First-principles data

compound & space group & case & method & remark & energy per atom referenced to the Pa-3 structure [meV atom⁻¹] \\
\hline
ZnO$_{2}$ & Fm-3m & - & LDA & doubtful: it includes the strain energy of another functional's geometry & 576.8 \\
CO$_{2}$ & P4$_{2}$/mnm & started as P42/mnm & r2SCAN+D3(BJ) & - & 8.81 \\
SiO$_{2}$ & I4$_{1}$/amd & - & r2SCAN+D3(BJ) & doubtful: it includes the strain energy of another functional's geometry & -299.2 \\